Calculated properties

GaAlAsBi in R3m, no. 160 / PBE+D3(BJ) / DOS near EF (about ±0.2 eV) 0.090 states/eV per atom
ordered Ti3In0.5Al0.5C in P4/mmm, no. 123, In_i^0, cell size N_atoms = 30 / PBEsol / largest displacement magnitude among host-lattice atoms 1.305 angstrom